DFT results

Crystal & Symmetry & Method & Result \\
\hline
Y$_{2}$Ni$_{3}$Ga & P6$_{3}$/mmc & r2SCAN meta-GGA & nearest neighbours (Ni–Ga) 2.53 Å; nearest neighbours (Y–Ni) 2.93 Å \\
BaSrTi$_{2}$OSe$_{2}$F$_{2}$ & I4mm & r2SCAN meta-GGA & nearest neighbours (Ti–O) 2.08 Å; nearest neighbours (Sr–F) 2.49 Å; nearest neighbours (Ba–F) 2.63 Å; nearest neighbours (Ti–Se) 2.74 Å \\
V3Co2Ga2 & R-3m & r2SCAN meta-GGA & nearest neighbours (V–Co) 2.40 Å; nearest neighbours (Co–Ga) 2.46 Å \\
KMn$_{2}$O(HPO$_{4}$)(PO$_{4}$) & P2$_{1}$/m & r2SCAN+U & nearest neighbours (H–O) 0.97 Å; nearest neighbours (P–O) 1.52 Å; nearest neighbours (Mn–O) 1.91 Å; nearest neighbours (K–O) 2.64 Å \\
Sc5Au2Si2 & Cmce & r2SCAN meta-GGA & nearest neighbours (Si–Si) 2.44 Å; nearest neighbours (Sc–Si) 2.77 Å; nearest neighbours (Sc–Au) 2.79 Å \\
Au$_{8}$Zn & Immm & r2SCAN meta-GGA & nearest neighbours (Au–Au) 2.82 Å; nearest neighbours (Au–Zn) 2.85 Å \\
ZrNiGe & P2$_{1}$/m & r2SCAN meta-GGA & nearest neighbours (Ni–Ge) 2.41 Å; nearest neighbours (Zr–Ge) 2.70 Å \\
VPt5P & P4/mmm & r2SCAN meta-GGA & nearest neighbours (Pt–P) 2.44 Å; nearest neighbours (V–Pt) 2.77 Å \\
MnCu$_{6}$Zn & P-6m2 & r2SCAN meta-GGA & nearest neighbours (Cu–Cu) 2.54 Å; nearest neighbours (Cu–Zn) 2.58 Å; nearest neighbours (Mn–Cu) 2.58 Å \\
NaCaCuF6 & P-31c & r2SCAN meta-GGA & nearest neighbours (Cu–F) 1.89 Å; nearest neighbours (Ca–F) 2.26 Å; nearest neighbours (Na–F) 2.33 Å \\
Sc3PdSi2 & Pnma & r2SCAN meta-GGA & nearest neighbours (Pd–Si) 2.48 Å; nearest neighbours (Sc–Pd) 2.71 Å; nearest neighbours (Sc–Si) 2.74 Å \\
Pd$_{3}$S$_{2}$ & R32 & r2SCAN meta-GGA & nearest neighbours (Pd–S) 2.43 Å \\
Mn & C2/m & r2SCAN meta-GGA & nearest neighbours (Mn–Mn) 2.68 Å \\
Ti$_{3}$Pd$_{2}$ & P4/mmm & r2SCAN meta-GGA & nearest neighbours (Ti–Pd) 2.77 Å; nearest neighbours (Ti–Ti) 2.87 Å \\
Rh2In3 & Immm & r2SCAN meta-GGA & nearest neighbours (Rh–In) 2.63 Å \\
AuH$_{3}$SI$_{3}$ & Pc & r2SCAN+rVV10 & nearest neighbours (H–S) 1.36 Å; nearest neighbours (H–I) 2.39 Å; nearest neighbours (Au–I) 2.64 Å \\